formula & symmetry & case & method & bond length C-O (at the defect) [Å] \\
\hline
α-Al$_{2}$O$_{3}$ & #167 & C$_{\mathrm{O}}$–Mg$_{\mathrm{Al}}$, charge 0, C1 symmetry & HSE06 at r2SCAN's lattice & 1.562 \\